Calculated properties

When the gas-phase dissociative electron capture by Ru(allyl)Cl(CO) to the RuCl(CO)⁻ anion + allyl radical is calculated with CCSD(T)//ωB97X-D3(BJ) (remark: not checked against measurements; some of this molecule's thresholds have a large triples correction), the thermochemical threshold energy at 0 K is 0.97 eV.
We ran ωB97M-V//ωB97X-D3(BJ) on the gas-phase dissociative ionization e⁻ + BMe2(dmp) → BMe(dmp)⁺ + CH3 + 2 e⁻ (dmp: 3-dimethylaminopropyl) (remark: not checked against measurements) and found that its thermochemical threshold energy at 0 K is 8.13 eV.
We ran ωB97M-V//ωB97X-D3(BJ) on the gas-phase DEA pathway of Co(CF3)(CO)3 with Co(CF3)(CO)2⁻ as the ionic fragment and CO as the neutral fragment (remark: not checked against measurements; the double hybrid and the other functionals disagree; a ground state's spin is unsure) and found that its thermochemical threshold energy at 0 K is -0.98 eV.
We ran B2GP-PLYP-D3(BJ)//ωB97X-D3(BJ) on the gas-phase dissociative ionization e⁻ + PdF(acac) → Pd(acac) + F⁺ + 2 e⁻ (acac: acetylacetonato) (remark: not checked against measurements) and found that its thermochemical threshold energy at 0 K is 20.80 eV.
We ran PBE0-D3(BJ)//ωB97X-D3(BJ) on the gas-phase dissociative ionization e⁻ + NbF5(PMe3) → NbF5⁺ + PMe3 + 2 e⁻ (remark: not checked against measurements) and found that its thermochemical threshold energy at 0 K is 14.32 eV.
We ran CCSD(T)//ωB97X-D3(BJ) on the gas-phase dissociative electron attachment e⁻ + GeH(OMe)3 → Ge(OMe)3 + H⁻ (remark: not checked against measurements) and found that its thermochemical threshold energy at 0 K is 2.85 eV.
When the gas-phase ion-pair formation e⁻ + ScH(iPr)2 → Sc(iPr)2⁺ (rearranged) + H⁻ + e⁻ is calculated with r2SCAN-D4//ωB97X-D3(BJ) (remark: not checked against measurements), the thermochemical threshold energy at 0 K is 7.22 eV.
When the gas-phase dissociative electron attachment e⁻ + ZrCl2(NEtMe) → ZrCl2 + NEtMe⁻ is calculated with CCSD(T)//ωB97X-D3(BJ) (remark: not checked against measurements), the thermochemical threshold energy at 0 K is 3.63 eV.